At the r2SCAN level, YCuP in #187 shows a states at the Fermi level per eV per atom of its element (Y 4d) of 0.95, a states at the Fermi level per eV per atom of its element (Cu 3d) of 0.11 and a states at the Fermi level per eV per atom of its element (P 3p) of 0.077.

According to r2SCAN, La2PdZn3Al4 in P-4m2 has a states at the Fermi level per eV per atom of its element (La 5d) of 0.82, a states at the Fermi level per eV per atom of its element (La 4f) of 0.073, a states at the Fermi level per eV per atom of its element (Pd 4d) of 0.23, a states at the Fermi level per eV per atom of its element (Zn 3d) of 0.014 and a states at the Fermi level per eV per atom of its element (Al 3p) of 0.35.

At the r2SCAN level, Ca2IrGa3 in #166 shows a states at the Fermi level per eV per atom of its element (Ca 3d) of 0.27, a states at the Fermi level per eV per atom of its element (Ir 5d) of 0.59, a states at the Fermi level per eV per atom of its element (Ga 4s) of 0.034 and a states at the Fermi level per eV per atom of its element (Ga 4p) of 0.32.

According to r2SCAN, Zr6NbZn in #69 has a states at the Fermi level per eV per atom of its element (Zr 4d) of 1.00, a states at the Fermi level per eV per atom of its element (Nb 4d) of 1.16 and a states at the Fermi level per eV per atom of its element (Zn 3d) of 0.014.

According to r2SCAN, Ca2Pt2ZnAl in Ibam has a states at the Fermi level per eV per atom of its element (Ca 3d) of 0.32, a states at the Fermi level per eV per atom of its element (Pt 5d) of 0.19, a states at the Fermi level per eV per atom of its element (Zn 3d) of 0.008 and a states at the Fermi level per eV per atom of its element (Al 3p) of 0.62.

According to r2SCAN, HfGe in #63 has a states at the Fermi level per eV per atom of its element (Hf 5d) of 0.42, a states at the Fermi level per eV per atom of its element (Ge 4s) of 0.029 and a states at the Fermi level per eV per atom of its element (Ge 4p) of 0.12.

According to r2SCAN, HfNbV in #74 has a states at the Fermi level per eV per atom of its element (Hf 5d) of 1.23, a states at the Fermi level per eV per atom of its element (Nb 4d) of 0.91 and a states at the Fermi level per eV per atom of its element (V 3d) of 1.10.

According to r²SCAN+rVV10, YbCmSe3 in Cmcm has a states at the Fermi level per eV per atom of its element (Yb 5d) of 0.041, a states at the Fermi level per eV per atom of its element (Yb 4f) of 2.23, a states at the Fermi level per eV per atom of its element (Cm 6d) of 0.031, a states at the Fermi level per eV per atom of its element (Cm 5f) of 0.032 and a states at the Fermi level per eV per atom of its element (Se 4p) of 0.25.